Crystal & Symmetry & Case & Functional & a-axis κph within one 100 nm crystallite [W/(m K)] & κL along b in a single 100 nm grain [W/(m K)] & c-axis lattice thermal conductivity of a single 100 nm grain [W/(m K)] \\
\hline
Na₂O₇Si₂Zn₂ & #40 & at 300 K & r2SCAN & 1.9 & 1.7 & 2.3 \\